Relaxed structures from a DFT study of a free-standing (100) film of 6 cation layers cut from rutile (P42/mnm) TiO2; 2×2 cell, with 3 × (O replaced by NH) on each face per 54 Å² cell

They can include metastable forms, forms that only their symmetry keeps from distorting, and reference structures, such as a clean host or a free molecule. Many lattices were held, and may come from another functional. Learned potentials proposed many of the starting structures, and made any amorphous part.

A film (6 H, 6 N, 42 O and 24 Ti atoms), relaxed in r2SCAN+rVV10:
78
Lattice="5.9013 0 0 0 9.1678 0 0 0 29.7" pbc="T T F"
H 1.474 3.881 7.025
H 4.425 8.153 7.234
H 1.475 5.485 7.329
N 1.475 4.566 7.776
N 4.425 8.748 8.058
O 1.474 8.514 8.232
O 4.426 3.829 8.257
Ti 3.05 4.586 9.231
Ti 5.8 4.586 9.231
Ti 0.028 9.122 9.199
Ti 2.921 9.122 9.199
N 4.425 5.746 9.83
O 1.475 1.191 9.879
O 4.425 1.073 10.017
O 1.475 5.636 10.001
O 0.001 3.323 10.564
O 2.949 3.322 10.563
O 0.024 7.909 10.577
O 2.926 7.908 10.576
Ti 1.475 2.314 11.422
Ti 4.427 2.256 11.428
Ti 1.475 6.821 11.434
Ti 4.426 6.87 11.381
O 0.019 1.453 12.297
O 2.931 1.452 12.298
O 2.966 6.034 12.31
O 5.885 6.032 12.307
O 1.477 3.758 12.849
O 4.423 3.746 12.863
O 1.475 8.325 12.872
O 4.425 8.357 12.851
Ti 2.951 9.16 13.744
Ti 2.959 4.579 13.76
Ti 5.898 4.581 13.761
Ti 0.001 9.154 13.75
O 1.474 0.988 14.621
O 4.425 0.992 14.617
O 1.471 5.577 14.621
O 4.428 5.571 14.628
O 0.002 3.28 15.149
O 2.947 3.286 15.158
O 2.953 7.866 15.158
O 5.897 7.863 15.155
Ti 1.475 2.275 16.019
Ti 4.428 2.275 16.022
Ti 1.481 6.878 16.02
Ti 4.424 6.879 16.032
O 2.951 1.462 16.919
O 5.899 1.472 16.919
O 2.948 6.04 16.909
O 0.001 6.055 16.936
O 1.461 3.748 17.471
O 4.438 3.751 17.469
O 1.476 8.327 17.472
O 4.423 8.324 17.474
Ti 0 4.578 18.334
Ti 2.95 4.563 18.354
Ti 0 9.14 18.38
Ti 2.949 9.141 18.377
O 1.489 1.032 19.215
O 4.41 1.032 19.215
O 1.503 5.61 19.215
O 4.396 5.61 19.215
O 2.95 3.381 19.783
O 5.9 3.452 19.841
O 2.949 7.951 19.812
N 5.9 8.02 19.922
Ti 1.376 6.868 20.541
Ti 4.522 6.869 20.541
Ti 1.448 2.255 20.584
Ti 4.451 2.255 20.583
O 5.9 6.119 21.518
O 5.9 1.695 21.567
N 2.949 1.883 21.738
N 2.949 6.761 21.995
H 2.949 7.626 22.536
H 2.949 1.388 22.625
H 2.949 6.005 22.675

A film (6 H, 6 N, 42 O and 24 Ti atoms), relaxed in r2SCAN+rVV10:
78
Lattice="5.9013 0 0 0 9.1678 0 0 0 29.6" pbc="T T F"
H 1.478 8.297 7.016
H 1.478 0.75 7.15
H 1.478 3.681 7.063
N 1.478 9.056 7.693
N 1.478 4.177 7.949
O 4.429 3.993 8.119
O 4.429 8.415 8.172
Ti 2.979 4.551 9.103
Ti 5.878 4.551 9.103
Ti 3.051 9.164 9.148
Ti 5.807 9.165 9.148
N 4.429 1.148 9.767
O 4.428 5.747 9.848
O 1.479 1.079 9.878
O 1.478 5.677 9.903
O 0.018 3.329 10.472
O 2.938 3.328 10.471
O 0.032 7.906 10.473
O 2.925 7.905 10.472
Ti 1.478 2.271 11.312
Ti 4.43 2.271 11.306
Ti 1.478 6.859 11.335
Ti 4.429 6.873 11.354
O 0.005 1.458 12.216
O 2.952 1.457 12.216
O 2.966 6.048 12.221
O 5.892 6.046 12.218
O 4.428 8.354 12.75
O 1.48 3.761 12.768
O 4.426 3.771 12.768
O 1.479 8.338 12.777
Ti 0.006 0.007 13.662
Ti 2.95 0.012 13.656
Ti 0.001 4.57 13.67
Ti 2.954 4.569 13.67
O 1.478 0.992 14.531
O 4.429 0.99 14.534
O 1.474 5.582 14.534
O 4.432 5.576 14.543
O 0.002 3.278 15.06
O 2.953 3.283 15.07
O 2.956 7.874 15.064
O 5.9 7.871 15.061
Ti 1.477 2.283 15.946
Ti 4.429 2.279 15.94
Ti 1.482 6.881 15.927
Ti 4.425 6.883 15.927
O 0.003 1.477 16.835
O 2.952 1.466 16.834
O 2.951 6.049 16.82
O 0.005 6.064 16.847
O 1.465 3.756 17.376
O 4.441 3.757 17.376
O 1.479 8.333 17.386
O 4.427 8.332 17.389
Ti 0.001 4.589 18.242
Ti 2.953 4.575 18.261
Ti 0.002 9.14 18.296
Ti 2.953 9.138 18.291
O 1.493 1.034 19.131
O 4.413 1.034 19.131
O 1.506 5.615 19.125
O 4.4 5.616 19.123
O 2.953 3.388 19.688
O 0.002 3.457 19.744
O 2.953 7.951 19.729
N 0.002 8.022 19.841
Ti 1.451 2.263 20.493
Ti 4.454 2.263 20.493
Ti 1.38 6.869 20.456
Ti 4.526 6.869 20.456
O 0.002 6.114 21.427
O 0.002 1.708 21.478
N 2.953 1.897 21.648
N 2.953 6.755 21.91
H 2.953 1.401 22.535
H 2.953 7.615 22.458
H 2.954 5.994 22.584
